formula; symmetry; theory; result
C13H11Cl2CuN3OS; P-1; r2SCAN+rVV10; "nearest neighbours (Cu–N) 2.04 Å; nearest neighbours (Cu–Cl) 2.21 Å"
Rb6H5I; C2/m; r2SCAN+rVV10 shifted to the HSE06 gap; "refractive index at long wavelengths 1.63; electronic permittivity 2.67; refractive index at 589 nm 1.68; birefringence at long wavelengths 0.004; birefringence at 589 nm 0.005; Abbe number 19"
Ca2MgPt2Ga3; Cm; r²SCAN; volume 20 Å³ per atom
BaCo2V2O8; R-3; r2SCAN+U; bulk modulus 75 GPa
GaAlVF6; P312; r2SCAN+U; "electron mass (in the ab plane) 1.0 m_e; electron mass (along c) 1.4 m_e"
CaZnF4; I41/amd; r²SCAN; "bulk over shear modulus 4.88; longitudinal sound speed 5.21 km/s; transverse sound speed 2.09 km/s; mean sound speed 2.37 km/s; Debye temperature 288 K; minimum lattice thermal conductivity 0.87 W/(m K)"
Ca6Co(CN2)2N3; P21212; r²SCAN; hole mass (along c) 0.75 m_e
ordered La3AsTe0.5Se1.5; C2/m; r2SCAN+rVV10; "plasma frequency 3.52 eV; rms Fermi velocity 5.63 ×10⁵ m/s; resistivity times mean free path 23.5 ×10⁻¹⁶ Ω m²; lowest plasma frequency 3.17 eV; highest plasma frequency 3.84 eV; resistivity times mean free path along best axis 20.4 ×10⁻¹⁶ Ω m²"
Sr2NiPd3Sb4; P-4m2; r²SCAN; volume 23 Å³ per atom
TaIrZn2; Pmmn; r²SCAN; "absorption of a small sphere in water (400 to 700 nm) 12 μm²/μm³; absorption of a small sphere in water (700 to 1350 nm) 3.9 μm²/μm³"
Li2GeWO6; R3; r²SCAN; "nearest neighbours (Ge–O) 1.82 Å; nearest neighbours (W–O) 1.85 Å; nearest neighbours (Li–O) 2.07 Å"
Ag7AlF12; P-1; r²SCAN; "elastic constant (C11) 81.7 GPa; elastic constant (C12) 59.8 GPa; elastic constant (C13) 48.7 GPa; elastic constant (C22) 94.4 GPa; elastic constant (C23) 49.1 GPa; elastic constant (C33) 61.1 GPa"